Simulation summary

Q: What does LDA give for 3C-SiC (F-43m)?
A: The energy relative to the P3m1 structure is -0.25 meV/atom.